At the r2SCAN on HSE06 geometries level, the complex formed by a Ga vacancy defect and Ga-site Si (VGa–SiGa) in gallium phosphide (GaP) (charge +1, spin 3/2, about Cs symmetry, nucleus: P with 4 Ga at 2.36 to 2.37 Å, 3.79 Å from the atom with the most spin) (remark: the ground state is unsure; the isotropic part lacks core polarization) shows an isotropic ³¹P hyperfine coupling a of 15.7 MHz and an axial ³¹P hyperfine coupling b (A∥ = a + 2b) of 6.63 MHz.